r²SCAN+rVV10 gives Pt3Se4 [No. 166] (non-spin-polarized) a ΔH_f of -0.39 eV atom⁻¹.

DFT (PBEsol) gives the V3Mn3C (100) surface [No. 227] a surface energy γ of 3.61 J m-2.

r²SCAN+rVV10 predicts that Ti2VTeSe4 [No. 2] has a volume of 21.9 Å³ per atom.

r²SCAN+rVV10 gives Y2CoSe2F4 [No. 156] a ΔH_f of -3.13 eV atom⁻¹.